Simulation summary

Within optB86b-vdW on r2SCAN geometries, Cu_V in divanadium nitride in P-31m (rich limits set by the pure elements or spontaneous vacancies, ignoring other compounds) (remark: not checked against measurements) is found to have a solution energy (V-rich, Cu from bulk Cu) of 2.75 eV and a solution energy (N-rich, Cu from bulk Cu) of 1.11 eV.
Within r2SCAN+rVV10, one NH3 molecule in borophosphosilicate glass with a 3:2:14 molar ratio of boron to phosphorus to silicon (model composition Si28B6P4O75) (at one cell's lowest site, centred 2.2 Å from the nearest atom of the undisturbed glass, closest contact N to B 1.69 Å) (remark: not checked against measurements; the glass is a bond-switching model; a structure isn't fully relaxed) is found to have a solution energy (from the free gas, negative if bound) of -0.98 eV and a zero-point correction to the solution energy of 0.18 eV.
One Cl2 molecule in amorphous SiO2 (at one cell's lowest site, centred 3.02 Å from the nearest atom of the undisturbed glass, closest contact Cl to O 2.52 Å) was studied in r2SCAN on r2SCAN+rVV10 geometries (remark: not checked against measurements; a learned potential made the glass), where its solution energy (from the free gas, negative if bound) equals 0.10 eV.
Within PBEsol on rescaled r2SCAN geometries, interstitial O in Ag in Fm-3m (most stable site, O next to 6 Ag, O taken from H2O with release of H2) (remark: the same calculation in r2SCAN missed its lab check on heats of solution) is found to have a solution energy (without zero-point energy) of 2.91 eV and a solution energy (with zero-point energy from r2SCAN) of 2.67 eV.
Pt on C's site in TaC in Fm-3m was studied in RPBE on r2SCAN geometries (remark: not checked against measurements), where its solution energy (against bulk Pt and diamond) equals 4.03 eV.
an excess Al atom in non-crystalline Al2O3 (charge +3, Fermi level at mid-gap, mean over cells' lowest sites) was studied in r2SCAN (remark: not checked against measurements; a learned potential made the glass), where its solution energy (against bulk Al) equals -2.01 eV and its solution energy (against a free Al atom) equals -5.60 eV.
Within r2SCAN, C_i in ruthenium monoaluminide in Pm-3m (most stable site, C next to 2 Al and 4 Ru, C taken from diamond) (remark: not checked against measurements) is found to have a solution energy (without zero-point energy) of 1.17 eV.
Within DD-PBE0 on r2SCAN geometries, Cu dissolved interstitially in a-SiCN:H with 21% H (charge -1, Fermi level at mid-gap, mean over cells' lowest sites) (remark: not checked against measurements; the glass is a bond-switching model; the guest binds to a flaw of the glass in some cells; the glass settled further in some cells) is found to have a solution energy (against a free Cu atom) of -2.21 eV.
an extra In atom in porous organosilicate dielectric (SiCOH) with 2 CH3 : 3 Si (charge +1, Fermi level at mid-gap, mean over cells' lowest sites) was studied in PBEsol on r2SCAN geometries (remark: not checked against measurements; the glass is a bond-switching model), where its solution energy (against bulk In) equals 1.06 eV and its solution energy (against a free In atom) equals -1.66 eV.
Within PBEsol on r2SCAN geometries, interstitial Mo in ZrB2 in P6/mmm (remark: not checked against measurements; may not be converged with the cell's size; it pushes an atom of B off its site) is found to have a solution energy (against bulk Mo) of 12.23 eV.
Co on N's site in Nb4N3 in I4/mmm (the lowest of the inequivalent sites, rich limits set by the pure elements or spontaneous vacancies, ignoring other compounds) was studied in RPBE on r2SCAN geometries (remark: not checked against measurements), where its solution energy (Nb-rich, Co from bulk Co) equals 2.57 eV and its solution energy (N-rich, Co from bulk Co) equals 4.39 eV.
Within PBEsol on r2SCAN geometries, an excess In atom in non-crystalline SiO2 (charge +2, Fermi level at mid-gap, mean over cells' lowest sites) (remark: not checked against measurements; a learned potential made the glass) is found to have a solution energy (against bulk In) of 3.76 eV and a solution energy (against a free In atom) of 1.04 eV.
Within r2SCAN, hydrogen trapped by the nickel vacancy in dinickel silicide in Pnma (the lowest of the inequivalent Ni sites, H next to 2 Ni and 1 Si, including the vacancy's formation, H taken from H2 gas, removed Ni referred to the pure element) (remark: not checked against measurements) is found to have a solution energy (without zero-point energy) of 1.79 eV and a solution energy (with zero-point energy) of 1.83 eV.
One He atom in organosilicate glass (SiCOH) with one methyl group to three Si (modelled as Si30C10O55H30) (at one cell's lowest site, centred 2.77 Å from the nearest atom of the undisturbed glass, closest contact He to H 2.79 Å) was studied in PBE0-D3(BJ) on r2SCAN+rVV10 geometries (remark: not checked against measurements; the glass is a bond-switching model), where its solution energy (from the free gas, negative if bound) equals -0.05 eV.
Ag_Ti in TiAlN2 in I4_1/amd (an ordered alloy) was studied in PBEsol on r2SCAN geometries (remark: not checked against measurements), where its solution energy (against bulk Ag and bulk Ti) equals 6.64 eV.
an excess Bi atom in non-crystalline Si3N4 (charge +2, Fermi level at mid-gap, mean over cells' lowest sites) was studied in r2SCAN+rVV10 on r2SCAN geometries (remark: not checked against measurements; a learned potential made the glass; the guest binds to a flaw of the glass in some cells), where its solution energy (against bulk Bi) equals 3.95 eV and its solution energy (against a free Bi atom) equals 1.41 eV.
One H2 molecule in non-crystalline SiO2 with 1 mol of OH per 6 mol of Si (simulation cell Si36O75H6) (at one cell's lowest site, centred 2.58 Å from the nearest atom of the undisturbed glass, closest contact H to H 2.48 Å) was studied in rev-vdW-DF2 on r2SCAN+rVV10 geometries (remark: not checked against measurements; the glass is a bond-switching model), where its solution energy (from the free gas, negative if bound) equals -0.13 eV.
Ni_N in TiTaN2 in I4_1/amd (an ordered alloy) was studied in RPBE on r2SCAN geometries (remark: not checked against measurements), where its solution energy (against bulk Ni and N2) equals 3.79 eV.
Within RPBE on rescaled r2SCAN geometries, hydrogen trapped by the titanium vacancy in titanium trialuminide in I4/mmm (H next to 1 Ti and 3 Al, including the vacancy's formation, H taken from H2 gas, removed Ti referred to the pure element) (remark: not checked against measurements; a site further from the vacancy may bind it more) is found to have a solution energy (without zero-point energy) of 2.75 eV and a solution energy (with zero-point energy from r2SCAN) of 2.79 eV.
Within r2SCAN+rVV10, one Xe atom in low-k organosilicate glass (SiCOH) with a 1:1 CH3:Si ratio (Si22C22O33H66 supercell) (at one cell's lowest site, centred 2.01 Å from the nearest atom of the undisturbed glass, closest contact Xe to H 2.94 Å) (remark: not checked against measurements; the glass is a bond-switching model) is found to have a solution energy (from the free gas, negative if bound) of -0.13 eV and a zero-point correction to the solution energy of 0.01 eV.
Within r2SCAN+rVV10 on r2SCAN geometries, an excess Mo atom in non-crystalline Ga2O3 (charge +5, Fermi level at mid-gap, mean over cells' lowest sites) (remark: not checked against measurements; a learned potential made the glass) is found to have a solution energy (against bulk Mo) of -1.65 eV and a solution energy (against a free Mo atom) of -7.63 eV.
Ru on C's site in W2C in P-31m (the lowest of the inequivalent sites) was studied in r2SCAN (remark: not checked against measurements), where its solution energy (against bulk Ru and diamond) equals 4.44 eV.
Within r2SCAN on rescaled RPBE geometries, C_i in cobalt metal in Fm-3m (ferromagnetic, most stable site, C next to 6 Co, C taken from CH4 with release of H2) (remark: the same calculation in RPBE missed its lab check on heats of solution; this functional tends to overestimate metals' moments) is found to have a solution energy (without zero-point energy) of 2.92 eV and a solution energy (with zero-point energy from RPBE) of 2.37 eV.
Within RPBE on r2SCAN geometries, Co_N in tantalum heminitride in P-31m (the lowest of the inequivalent sites) (remark: not checked against measurements) is found to have a solution energy (against bulk Co and N2) of 4.93 eV.